First-principles data

Task: estimate the DFT (PBEsol) result for 2H-silicon carbide (+2% isotropic strain within the (0001) plane).
Answer: lattice strain Δd/d<sub>0</sub> of the (0001) planes -0.394 %

Task: estimate the DFT (PBE) result for wurtzite CdTe (P63mc) (+1% biaxial strain in the (0001) plane).
Answer: lattice strain Δd/d<sub>0</sub> of the (0001) planes -0.710 %

Q: What does DFT (r2SCAN) give for Hf<sub>2</sub>Zr<sub>3</sub>CN<sub>4</sub> (R-3m) (-0.5% isotropic strain within the (0001) plane)?
A: The lattice strain Δd/d<sub>0</sub> of the (0001) planes is 0.398 %.

Q: What does DFT (PBEsol) give for Ge3Si (P63mc) (-1.6% biaxial strain in the (0001) plane)?
A: The lattice strain Δd/d<sub>0</sub> of the (0001) planes is 0.595 %.

Q: What does PBE+D3(BJ) give for ordered W<sub>0.5</sub>Mo<sub>0.5</sub>Se<sub>2</sub> (P-6m2) (+1.2% isotropic strain within the (0001) plane)?
A: The lattice strain Δd/d<sub>0</sub> of the (0001) planes is -0.463 %.

Task: estimate the PBE+D3(BJ) result for WMo₂ReS₈ (#187) (biaxially strained by +1.2% in the (0001) plane).
Answer: lattice strain Δd/d<sub>0</sub> of the (0001) planes -0.527 %

Q: What does DFT (PBEsol) give for Ta<sub>2</sub>NbW<sub>2</sub>C<sub>5</sub> (R-3m) (+3% isotropic strain within the (0001) plane)?
A: The lattice strain Δd/d<sub>0</sub> of the (0001) planes is -2.377 %.

Task: estimate the DFT (PBEsol) result for Cr<sub>5</sub>P<sub>4</sub>I<sub>4</sub> (P3m1) (+1% isotropic strain within the (0001) plane).
Answer: lattice strain Δd/d<sub>0</sub> of the (0001) planes -0.782 %

Task: estimate the DFT (r2SCAN) result for Si<sub>3</sub>C (P3m1) (+0.8% isotropic strain within the (0001) plane).
Answer: lattice strain Δd/d<sub>0</sub> of the (0001) planes -0.236 %

Q: What does DFT (PBEsol) give for ordered Mg<sub>0.5</sub>Zn<sub>0.5</sub>Se (P3m1) (+1.6% isotropic strain within the (0001) plane)?
A: The lattice strain Δd/d<sub>0</sub> of the (0001) planes is -1.251 %.

Task: estimate the PBE+D3(BJ) result for ordered Hf<sub>0.5</sub>Zr<sub>0.5</sub>S<sub>2</sub> (P-3m1) (+1.5% isotropic strain within the (0001) plane).
Answer: lattice strain Δd/d<sub>0</sub> of the (0001) planes -0.614 %

Task: estimate the PBE+D3(BJ) result for ordered In<sub>0.75</sub>Ga<sub>0.25</sub>Se<sub>0.75</sub>S<sub>0.25</sub> (P3m1) (+1.5% isotropic strain within the (0001) plane).
Answer: lattice strain Δd/d<sub>0</sub> of the (0001) planes -1.164 %

Q: What does DFT (PBE) give for zinc metastannate (R3c) (+3% isotropic strain within the (0001) plane)?
A: The lattice strain Δd/d<sub>0</sub> of the (0001) planes is -2.609 %.

Q: What does DFT (PBE) give for NaLiTaNbO6 (R3) (+3.6% biaxial strain in the (0001) plane)?
A: The lattice strain Δd/d<sub>0</sub> of the (0001) planes is -1.593 %.

Task: estimate the DFT (PBEsol) result for Mg<sub>2</sub>TiGeO<sub>6</sub> (R3) (+1.5% isotropic strain within the (0001) plane).
Answer: lattice strain Δd/d<sub>0</sub> of the (0001) planes -0.975 %

Q: What does PBE+D3(BJ) give for HfSnS<sub>2</sub>Se<sub>2</sub> (P3m1) (-3% isotropic strain within the (0001) plane)?
A: The lattice strain Δd/d<sub>0</sub> of the (0001) planes is 1.475 %.

Q: What does DFT (PBEsol) give for In3GaSb4 (P3m1) (+3% biaxial strain in the (0001) plane)?
A: The lattice strain Δd/d<sub>0</sub> of the (0001) planes is -1.440 %.

Q: What does DFT (PBEsol) give for ordered CdS<sub>0.25</sub>Se<sub>0.5</sub>Te<sub>0.25</sub> (P3m1) (-1% isotropic strain within the (0001) plane)?
A: The lattice strain Δd/d<sub>0</sub> of the (0001) planes is 0.954 %.

Task: estimate the DFT (PBEsol) result for GaAlO3 (R32) (-2% biaxial strain in the (0001) plane).
Answer: lattice strain Δd/d<sub>0</sub> of the (0001) planes 1.319 %

Q: What does rev-vdW-DF2 give for Mo4S4SeTe3 (P3m1) (-1% biaxial strain in the (0001) plane)?
A: The lattice strain Δd/d<sub>0</sub> of the (0001) planes is 0.418 %.

Q: What does DFT (PBEsol) give for Zr<sub>2</sub>TiN<sub>3</sub> (P-3m1) (-1.5% isotropic strain within the (0001) plane)?
A: The lattice strain Δd/d<sub>0</sub> of the (0001) planes is 1.306 %.

Task: estimate the DFT (PBEsol) result for Cd<sub>4</sub>As<sub>2</sub>S (P3m1) (-1% isotropic strain within the (0001) plane).
Answer: lattice strain Δd/d<sub>0</sub> of the (0001) planes 0.497 %

Q: What does DFT (PBEsol) give for wurtzite zinc selenide (P6<sub>3</sub>mc) (+2% isotropic strain within the (0001) plane)?
A: The lattice strain Δd/d<sub>0</sub> of the (0001) planes is -1.212 %.

Q: What does DFT (PBE) give for Sn<sub>2</sub>Pb<sub>3</sub>Si<sub>3</sub> (R3m) (-1% isotropic strain within the (0001) plane)?
A: The lattice strain Δd/d<sub>0</sub> of the (0001) planes is 0.525 %.